Calculated properties

formula & case & method & remark & initial-state contribution to the Ga 1s binding energy shift from the average over Ga atoms in the defect-free film [eV] & initial-state Ga 1s core-level binding energy shift relative to the same atom in the defect-free structure [eV] \\
\hline
amorphous InGaZnO$_4$ generated with a cooling rate of 270 K/ps & Ga atom (bonded to 4 O; to 5 O without the defect; 2.35 Å from the defect) at an O vacancy (charge 0; the missing O was bonded to 1 In, 2 Ga and 1 Zn; nearest metals Ga at 1.5 Å, Zn at 1.7 Å, Ga at 2.4 Å, In at 2.5 Å and In at 3.5 Å) & r2SCAN & not checked against measurements; a learned potential made the glass; with the core hole its sign may differ & 0.11 & 0.15 \\